Calculations on one triplet O2 molecule in glassy ZrO2 (at one cell's bottleneck, in a ring of 4 Zr and 4 O atoms, centred 1.43 Å from the nearest atom of the undisturbed glass, closest contact O to O 2.07 Å) with PBE0-D3(BJ) on r2SCAN+rVV10 geometries (remark: not checked against measurements; a learned potential made the glass; the search can miss sites where the gas takes an electron or reacts; for the intact gas, which may also react with the glass; the gas is partly an ion, which semilocal DFT favours; some of the gas's spin passes to the glass; a lower path may be missing) yield a barrier to permeation (highest point of the easiest path through the glass, relative to the free gas) of 4.41 eV and a barrier to diffusion (highest point of the easiest path through the glass, relative to the lowest site) of 3.32 eV.

With r2SCAN+rVV10, we obtain for an isolated Ru adatom on Ru(0001) carrying one Cl atom per four surface atoms (remark: the slab's magnetism may be an artefact; the added element's arrangement is assumed) a distance to the nearest Ru atom (at the easiest hop's saddle) of 2.33 Å, a height above the clean surface's outermost atom (at the easiest hop's saddle) of -0.04 Å, a Bader charge (at the easiest hop's saddle) of 0.25 e and a magnitude of its Hirshfeld spin moment (at the easiest hop's saddle) of 1.87 μB.